Computed values

Crystal, Symmetry, Functional, Formation energy from the elements [eV per atom]
HgBe4Se5, P21, r2SCAN+rVV10, -0.8
W4CrCo6Si, "R-3m, #166", PBEsol, -0.2
Ca2Fe2O7, "Fd-3m, #227", r2SCAN, -2.0
Cr4Ti5Si3O20, C2, r2SCAN+U, -2.9